First-principles data

trigonal MgSi<sub>5</sub> (space group #164) by r2SCAN => net magnetization 0.00 μB/atom
trigonal ordered Na<sub>0.8</sub>Li<sub>0.2</sub>F (space group #156) by r2SCAN+U => net magnetization 0.00 μB/atom
IrV2O7 (space group P21/c) by r2SCAN+rVV10 => net magnetization 0.00 μB/atom
trigonal V<sub>2</sub>Mn<sub>3</sub>LiTe<sub>6</sub> (space group #162) by r2SCAN+rVV10 (remark: the magnetic order is undecided) => net magnetization 0.00 μB/atom
Mn4Ni3Cu8Au (space group P4mm) by r2SCAN => net magnetization 0.00 μB/atom
trigonal Ag<sub>3</sub>Ge<sub>2</sub> (space group #164) by r2SCAN => net magnetization 0.00 μB/atom
BaMgSn2Se6 (space group C2/c) by r2SCAN => net magnetization 0.00 μB/atom
La2Fe3RhGe4 (space group P-4m2) by r2SCAN => net magnetization 0.00 μB/atom
tetragonal HoOBr (space group #129) by r2SCAN+rVV10 (remark: 4f moments left out) => net magnetization 0.00 μB/atom
triclinic NiZnLa<sub>2</sub>S<sub>6</sub> (space group #2) by r2SCAN+rVV10 => net magnetization 0.00 μB/atom
BaTeO2(SO4) (space group P21) by r2SCAN+rVV10 => net magnetization 0.00 μB/atom
orthorhombic V<sub>2</sub>RuO<sub>6</sub> (space group #58) by r2SCAN+U => net magnetization 0.00 μB/atom
rhombohedral Bi<sub>2</sub>Se<sub>3</sub> (space group #166) by r2SCAN+D4 => net magnetization 0.00 μB/atom
trigonal GaMn<sub>3</sub>V<sub>2</sub> (space group #164) by r2SCAN => net magnetization 0.72 μB/atom
orthorhombic NiYBO<sub>4</sub> (space group #62) by r2SCAN+U => net magnetization 0.00 μB/atom
monoclinic NiLa<sub>2</sub>O<sub>5</sub> (space group #14) by r2SCAN+U (remark: the magnetic order is undecided) => net magnetization 0.00 μB/atom